Simulation summary

α-cristobalite SiO2(101) slab with single (Q3) silanols at a coverage of 4.9 nm⁻², V atom (in Cl2OV; bonded to O and 2 Cl, and to O of the surface) of the adsorbed product of the step O-H* + VOCl3 → O-VOCl2* + HCl, surface coverage 0.61 nm⁻² | r²SCAN+rVV10 (remark: the product may have lower forms) | bonded V–O distance 1.57 Å | d_min(V–Cl) 2.14 Å | d_max(V–Cl) 2.16 Å | V–O(surf) bond length 1.73 Å | perpendicular height above the outermost heavy atom of the adsorbate-free substrate 1.6 Å